First-principles data

Calculations on Al3 N4 Sc1 in Cm, #8 with DFT (PBEsol) yield a ρ of 3.330 g/cm^3, an avg. NN distance r<sub>NN</sub> of 1.912 Å, a length of lattice vector a of 11.54 Å, a b of 3.209 Å, a unit-cell parameter c of 5.604 Å and a conventional-cell β of 119.0 deg.
Experiment gives unstrained ZnTe (F-43m) a density of 5.51 g/cm³ (300 K). Calculations on ZnTe in F-43m (-0.5% biaxial strain in the (110) plane) with DFT (PBEsol) yield a ρ of 5.780 g/cm^3, an avg. NN distance r<sub>NN</sub> of 2.619 Å, a minimum first-shell distance around Te of 2.619 Å, a longest Te–X distance (X = first-shell neighbor) of 2.623 Å and a strain component in the direction normal to (110) of 0.428 %.